Simulation summary

## Si (Fd-3m), O on Si's site at the Lomer edge dislocation, Burgers vector 1/2⟨110⟩, line along ⟨110⟩, glide plane (001), core structure: 5/7 ring, one defect per 15.4 Å of line
r²SCAN results
remark: not checked against measurements; the crystal between the cell's cores is strongly sheared
(0/-1) transition level above the bulk valence band maximum for the defect in bulk material: 0.55 eV